Simulation summary

Task: estimate the GGA-PBEsol result for an isolated Cu adatom on Ru(0001) with 25% Ge in the top layer (remark: not checked against measurements; the added element's arrangement is assumed).
Answer: adatom migration barrier for hopping in the most favorable direction 0.249 eV